DFT results

compound & space group & system & theory & long-wave refractive index by independent particles & long-wave birefringence by independent particles \\
\hline
spinel Ni$_{2}$GeO$_{4}$ & - & gap: HSE06, wavelength: 589, thickness: 500 & r2SCAN+U with independent particles and HSE06's gap, at long wavelengths & 1.99 & 0.006 \\
Li$_{4}$P$_{2}$O$_{7}$ & P$\bar{1}$, #2 & gap: G0W0, wavelength: 150, thickness: 500 & r2SCAN with independent particles and G0W0's gap, at long wavelengths & 1.47 & 0.015 \\